Computed values

| formula | system | method | number of unpaired electrons per defect of charge +1 | number of unpaired electrons per defect of charge 0 | number of unpaired electrons per defect of charge -1 | Y site-projected magnetic moment inside the PAW augmentation sphere, defect charge -1 [μ_B] |
|---|---|---|---|---|---|---|
| hexagonal BN | Y(B) | r2SCAN+rVV10 | 1 | 0.0 | 1 | 0.23 |